TaTiSi4 (Cm) by DFT (r2SCAN) → density ρ 5.983 g/cm³, nearest-neighbor distance averaged over all atoms 2.561 angstrom, lattice parameter along the a axis 9.440 angstrom, length of lattice vector b 2.753 angstrom, length of lattice vector c 8.170 angstrom, β (conventional cell) 116.9 °
C15 NbCr2 (Fd-3m), -2.4% [110] uniaxial strain by hybrid DFT (HSE06) → calculated band gap E_g 0.00 eV
Fr2BaPbF6 (R3) by PET-MAD-S 1.6 (machine-learned potential) → elastic-constant Debye temperature T_D 128.6 K
LiHfRhGe (F-43m) by LMBJ → electron effective mass m* 0.59 m₀
Mg3Zn2Se2Te3 (R3m), +2% equibiaxial strain in (10-10) by PET-MAD-S 1.6 (machine-learned potential) → mean atomic volume 29.5 Å^3/atom
LaCaPtAl (R3m) by DFT (r2SCAN) (remark: doubtful) → average v_F 2.022 10⁵ m/s
Zr3S2Se4 (R3) by GFN1-xTB (tight binding) (remark: doubtful: it relaxed to a cell whose proportions differ from the given one's by over 8%) → calculated minimum direct band gap 0.162 eV
In2BAlSb2P2 (P1) by r²SCAN+rVV10 (remark: doubtful) → electron effective mass m* 0.20 m₀
FeNi2Te4 (C2/m) by BLYP → DOS near E_F (about ±0.2 eV) 0.837 states/eV per atom
La4RuIr (Cmmm) by PET-OMat-S (machine-learned potential) → mean atomic volume 33.1 Å^3/atom
ScSb2Se2S2Br (C2/m), +1% [010] uniaxial strain by rVV10 (remark: without LO-TO splitting) → ω_max(Γ) 273 cm^-1
LaZrNi2 (Amm2) by DFT (PBEsol) → compression modulus 86 GPa